DFT results

According to r2SCAN meta-GGA, rhombohedral TiTaV₂O₆ in R3 has an E_form of -2.8 eV per atom.
According to HSE06 hybrid DFT, rhombohedral PdAuSn₆ in R-3 has an E_form of -0.1 eV per atom.
According to HSE06 hybrid DFT, CaAg2GeS3Se in P21 has an E_form of -0.8 eV per atom.
At the SevenNet-l3i5 (machine-learned potential) level, tetragonal Co₂PdFe₉ in P4/mmm shows an E_form of -0.1 eV per atom.